Task: estimate the transition-state theory on rev-vdW-DF2//r²SCAN+rVV10 result for tricarbonyl(trimethylenemethane)ruthenium adsorbed on a full inhibitor layer of benzaldehyde (bound by benzaldehyde → benzaldehyde*; 2.2 per nm²), less one molecule per cell, on pristine (100) surface of TiN (lateral cell area: 1.78 nm²) (remark: not checked against measurements; with estimated vibrations).
Answer: Arrhenius activation energy of molecular desorption (250 °C) 0.76 eV, log10 of the rate constant of molecular desorption in s⁻¹ (150 °C) 10.2 and log10 of the rate constant of molecular desorption in s⁻¹ (250 °C) 12.0

Q: What does transition-state theory on r²SCAN+rVV10 give for trimethylgallium adsorbed on a full inhibitor layer of (dimethylamino)trimethylsilane (bound by SiMe3(NMe2) + H* → SiC3H9* + C2H7N; 2.8 per nm²) on amorphous SiO2 film surface with an areal OH density of 4.1/nm² (lateral cell area: 1.45 nm²) (remark: not checked against measurements; one patch of a glass that a learned potential made; the slab has a lower form; with estimated vibrations)?
A: The Arrhenius activation energy of molecular desorption (250 °C) is 0.41 eV, the log10 of the prefactor of molecular desorption in s⁻¹ (250 °C) is 16.1, the log10 of the rate constant of molecular desorption in s⁻¹ (150 °C) is 11.2, the log10 of the rate constant of molecular desorption in s⁻¹ (250 °C) is 12.2 and the log10 of the rate constant of molecular desorption in s⁻¹ (350 °C) is 12.8.

Q: What does transition-state theory on rev-vdW-DF2//r²SCAN+rVV10 give for Si2Cl6 adsorbed on a full inhibitor layer of aniline (bound by aniline → C6H6N* + ½ H2; 2.7 per nm²), less one molecule per cell, on clean (110) surface of tungsten (lateral cell area: 1.48 nm²) (remark: not checked against measurements; with estimated vibrations)?
A: The Arrhenius activation energy of molecular desorption (400 °C) is 0.55 eV, the log10 of the rate constant of molecular desorption in s⁻¹ (250 °C) is 11.5 and the log10 of the rate constant of molecular desorption in s⁻¹ (400 °C) is 12.8.

Q: What does transition-state theory on r²SCAN+rVV10 give for HfCl4 adsorbed on a full inhibitor layer of aniline (bound by aniline → aniline*; 3.3 per nm²) on amorphous HfO2 with 6.7 F per nm² (1.19 nm² cell) (remark: not checked against measurements; one patch of a glass that a learned potential made; the slab has a lower form; with estimated vibrations)?
A: The Arrhenius activation energy of molecular desorption (250 °C) is 0.44 eV, the log10 of the prefactor of molecular desorption in s⁻¹ (250 °C) is 16.5, the log10 of the rate constant of molecular desorption in s⁻¹ (150 °C) is 11.2, the log10 of the rate constant of molecular desorption in s⁻¹ (250 °C) is 12.3 and the log10 of the rate constant of molecular desorption in s⁻¹ (350 °C) is 12.9.

Task: estimate the transition-state theory on optB88-vdW//r²SCAN+rVV10 result for MoF6 adsorbed on clean (10-10) surface of ruthenium (lateral cell area: 0.92 nm²) (remark: not checked against measurements; its electronic state is in doubt; r2SCAN+rVV10's magnetism here may be an artefact).
Answer: Arrhenius activation energy of molecular desorption (250 °C) 2.74 eV, log10 of the rate constant of molecular desorption in s⁻¹ (150 °C) -15.0, log10 of the rate constant of molecular desorption in s⁻¹ (250 °C) -8.8, log10 of the rate constant of molecular desorption in s⁻¹ (350 °C) -4.6 and log10 of the rate constant of molecular desorption in s⁻¹ (450 °C) -1.5

Q: What does transition-state theory on HSE06-D3(BJ)//r²SCAN+rVV10 give for tris(acetylacetonato)ruthenium adsorbed on m-ZrO2(-111) hydroxylated with 4.5 bridging OH nm⁻² (lateral cell area: 1.33 nm²) (remark: not checked against measurements; a lower, reacted state exists)?
A: The Arrhenius activation energy of molecular desorption (250 °C) is 1.55 eV, the log10 of the rate constant of molecular desorption in s⁻¹ (150 °C) is 2.2, the log10 of the rate constant of molecular desorption in s⁻¹ (250 °C) is 5.7, the log10 of the rate constant of molecular desorption in s⁻¹ (350 °C) is 8.1 and the log10 of the rate constant of molecular desorption in s⁻¹ (450 °C) is 9.8.

Task: estimate the transition-state theory on rev-vdW-DF2//r²SCAN+rVV10 result for bis(ethylcyclopentadienyl)ruthenium adsorbed on a full inhibitor layer of (dimethylamino)dimethyl(octyl)silane (bound by SiMe2(nOct)(NMe2) → SiC12H28N* + ½ H2; 1.3 per nm²) on clean (111) surface of copper (lateral cell area: 1.48 nm²) (remark: not checked against measurements; with estimated vibrations).
Answer: Arrhenius activation energy of molecular desorption (250 °C) 0.56 eV, log10 of the rate constant of molecular desorption in s⁻¹ (150 °C) 11.5 and log10 of the rate constant of molecular desorption in s⁻¹ (250 °C) 12.8